Calculated properties

crystal; system; theory; remark; result
SiCl₃CH₃ surface species on C54-TiSi₂(131) with Si and Ti in the outermost layer (axis lengths a < b < c); -; rev-vdW-DF2; -; "ΔZPE_ads 0 eV; net charge of the adsorbed species by Bader analysis -0.08 e; ΔΦ upon adsorption (1 adsorbate per 1.11 nm²) -0.63 eV; largest harmonic frequency of the adsorbed species 3032 cm⁻¹"
CH₃CH₂CH₂N(CH₃)CH₃ surface species on NiSi(010) with Ni and Si in the outermost layer (axis lengths b < a < c); -; rev-vdW-DF2; -; "ΔZPE_ads 0.05 eV; net charge of the adsorbed species by Bader analysis -0.05 e; ΔΦ upon adsorption (1 adsorbate per 1.16 nm²) -1.24 eV; largest harmonic frequency of the adsorbed species 3028 cm⁻¹"
H₂ on Al-terminated NiAl(100); -; rev-vdW-DF2; -; "ΔZPE_ads 0.02 eV; net charge of the adsorbed species by Bader analysis -0.02 e; ΔΦ upon adsorption (1 adsorbate per 1.0 nm²) -0.01 eV; largest harmonic frequency of the adsorbed species 4274 cm⁻¹"
Al(CH3)Cl2 adsorbed on Al/Ru-terminated RuAl(110); -; rev-vdW-DF2; -; "ΔZPE_ads 0.01 eV; net charge of the adsorbed species by Bader analysis -0.11 e; ΔΦ upon adsorption (1 adsorbate per 1.01 nm²) 0.13 eV; largest harmonic frequency of the adsorbed species 3002 cm⁻¹"
TiCl₄/Ti₅Si₃(0001) with mixed Si/Ti termination; -; rev-vdW-DF2; the program warned about an electronic state; "ΔZPE_ads 0.02 eV; net charge of the adsorbed species by Bader analysis -0.75 e; ΔΦ upon adsorption (1 adsorbate per 1.44 nm²) 0.66 eV; largest harmonic frequency of the adsorbed species 377 cm⁻¹"
tmeda adsorbed on Co/Si-terminated CoSi2(110); tmeda: tetramethylethylenediamine; rev-vdW-DF2; -; "ΔZPE_ads 0.12 eV; net charge of the adsorbed species by Bader analysis 0.10 e; ΔΦ upon adsorption (1 adsorbate per 1.21 nm²) -1.48 eV; largest harmonic frequency of the adsorbed species 3041 cm⁻¹"
MeCpH adsorbed on Hf/N-terminated HfN(100); MeCpH: 1-methylcyclopentadiene; rev-vdW-DF2; -; "ΔZPE_ads -0.04 eV; net charge of the adsorbed species by Bader analysis -1.20 e; ΔΦ upon adsorption (1 adsorbate per 1.03 nm²) 0.39 eV; largest harmonic frequency of the adsorbed species 3059 cm⁻¹"
Ir(MeCp)(chd) adsorbed on Ir(100); chd: 1,3-cyclohexadiene; rev-vdW-DF2; an adsorbate's ring lies on the surface, and has nearly left its metal; "ΔZPE_ads -0.03 eV; net charge of the adsorbed species by Bader analysis 0.13 e; ΔΦ upon adsorption (1 adsorbate per 1.86 nm²) -1.20 eV; largest harmonic frequency of the adsorbed species 3052 cm⁻¹"